With mBJ, we obtain for ordered Rb1.5K0.5CuSb (No. 6) (remark: doubtful) a hole mass (harmonic mean over directions) of 2.749 m_e.
Calculations on C6H12N2PdS4 (No. 2) (biaxially strained by -1% in the (100) plane) with r2SCAN+rVV10 yield a hole mass (harmonic mean over directions) of 2.415 m_e, an energy relative to the unstrained cell of 0.156 meV/atom and a mean in-plane stress, positive in tension of -0.249 GPa.